Formula, Space group, Case, Functional, Remark, Result, expt.
HgZnS2, "P3m1, #156", +2% biaxial strain in the (11-20) plane, r²SCAN, -, cell parameter a 4.014 Å; cell parameter along the c axis 33.86 Å; crystal density 5.924 g/cm³; mean distance to the closest neighbouring atom 2.427 Å; minimum first-shell distance around Hg 2.535 Å; distance from mercury to the furthest atom in its first coordination sphere 2.568 Å, -
Sc2InN3, P4/mmm, "+4.5% uniaxial strain along [001], other dimensions held", GGA-PBEsol, doubtful: the gap is so narrow that the bands may be inverted, average electron effective mass 0.23 m₀, -
spinel sodium molybdate, -, +1% biaxial strain in the (001) plane, HSE06@PBE, -, calculated Eg^dir 6.340 eV, "unstrained Na2MoO4 (Fd-3m): optical gap = 4.57 eV (absorption edge from [F(R)hv]^2 plot, UV-Vis diffuse reflectance)"
Ag5CuSn2, "Pmm2, #25", +1.5% uniaxial strain along [100], SevenNet-l3i5 (machine-learned potential), -, cell volume per atom 18.8 Å³/atom, -